1. zinc-blende indium arsenide, Cu$_{i}$, charge state +1, free-carrier scattering neglected: HSE06 (partly with r²SCAN force constants) + T-matrix and Boltzmann transport (remark: the same calculation in r2SCAN missed its lab check on dopants that give free carriers; the defect's scattering is probably a little low; rough, as an atom is too loosely held to be harmonic) threshold defect concentration (10% decrease in lattice thermal conductivity κ$_{lat}$, 300 K) 1.3e+19 cm⁻³, threshold defect concentration (50% decrease in lattice thermal conductivity κ$_{lat}$, 300 K) 2e+20 cm⁻³
2. a-InGaZnO (In:Ga:Zn = 5:1:6), O atom (neighbours Ga at 1.98 Å (which has 4 O), Zn at 2.05 Å (4 O), In at 2.16 Å (5 O), In at 2.18 Å (5 O); 2.38 Å from the defect) at an O vacancy holding one H (charge +1; as H on metal; the missing O was bonded to 1 In, 1 Ga and 2 Zn; nearest metals Ga at 1.8 Å, Zn at 2.0 Å, In at 2.1 Å, Zn at 2.7 Å and Zn at 3.0 Å): HSE06 ΔSCF on r²SCAN geometries (remark: not checked against measurements; a learned potential made the glass; without the cell's charged background, about 0.2 eV higher per unit of positive charge) O 1s binding energy relative to the average for oxygen in the defect-free film 0.84 eV
3. splitting of the Si–N linkage of Si(OSiH$_3$)(NH$_2$)$_2$-NHSiH$_3$ (a molecular model of silicon oxynitride) by the OH⁻ anion in aqueous media, explicit solvation by 3 further H2O, 1 mol dm⁻³ etchant, by an associative mechanism: LC-ωPBE-D3(BJ)/SMD//B3LYP-D4 (remark: this method missed its lab check; ωB97M-V's Si-N barriers are far below those from measured etch rates) largest free energy barrier at 25 °C measured from the reactants or any preceding minimum 61.7 kJ/mol, log10 of the Eyring rate constant per bond (s⁻¹) at 25 °C and 1 M etchant 2.0
4. C15 Al$_2$Y, r²SCAN geometry: DFT (PBEsol) ρλ at constant λ 17.0 ×10⁻¹⁶ Ω m²
5. beta-silicon nitride, Ir$_{Si}$, charge +1, atom: Si with 4 N at 1.70 to 1.76 Å, 2.9 Å from the defect: PBEsol ΔSCF on r²SCAN geometries (remark: such values missed their lab check; the frozen core may make Si's shifts 10 to 20% too large) Si 2p core-level shift relative to the perfect crystal 0.65 eV
6. otherwise hydrogen-covered germanium (110) face, band of the Si-C stretch of CH3 bonded to Si (mixed with the wag of SiH2 bonded to C and Ge; one mode per cell) at the reacting site after the step SiH3CH3(g) → SiH2CH3* + H* (at two bonded surface atoms (bare Ge and bare Ge)), cell area 1.4 nm²: r²SCAN+rVV10 (remark: not checked against measurements; this method's intensities are noisy on Si and Ge, and weak ones by twofold or more; the product may have lower forms) infrared band strength per cell for out-of-plane polarisation 25 km/mol
7. oxygen vacancy in TiN(001)/monoclinic HfO$_2$(010)/TiN(001) capacitor stack with 7.5 nm⁻² of additional oxygen, in monoclinic HfO$_2$, 7.4 Å from the outermost electrode layer at interface 1, site with 3 Hf nearest neighbours, areal density 9.4×10¹³ cm⁻²: r2SCAN meta-GGA (remark: one site in one model; a lone defect's would differ; not checked against measurements) E^f at E$_F$ of the metal electrode, vs. O$_2$ molecules 5.95 eV, scavenging energy to move this site's O into the electrode (negative if favourable), on an inner site of the electrode's N, which is pushed towards the interface or into it 5.25 eV, E$_{scav}$(O), this site → pre-existing V_N in the electrode (negative = exothermic) 0.76 eV, O transfer energy from this site to the nearer interface (negative = favourable) 3.64 eV
8. 180-degree domain wall lying in (110) in ferroelectric Pca21 HfO$_2$, with the tetragonal pattern kept and the polar layers shifted by half a cell: r2SCAN meta-GGA (remark: not checked against measurements) areal energy density of the domain wall 412.6 mJ/m², barrier for rigid one-step wall motion, O staying in its cation tetrahedron 33.9 mJ/m², difference in polarization between the two sides of the wall, O staying in its cation tetrahedron 104.2 μC cm⁻²